Computed values

compound & case & method & remark & (+2/0) charge transition level below the conduction band minimum, between the most stable site of each charge state [eV] \\
\hline
an O vacancy in amorphous InGaZnO4 of low density (5.24 g/cm³) & 168-atom sample no. 1 & HSE06 (relaxed in HSE06) & a learned potential made the glass; not checked against measurements; the RPA puts such levels lower in energy & 0.20 \\